tetragonal CsRb₂UF₈ (I4̄m2) by r²SCAN+U → DOS effective mass md* of the conduction band 29 m₀, NC (300 K) 4e+21 per cm³, separation between the lowest conduction band and the next one of the same spin 0.00 eV, opposite-spin CB edge relative to the overall CB minimum 0.71 eV, density of states effective mass of holes 22 m₀, Nv at room temperature 2.6e+21 per cm³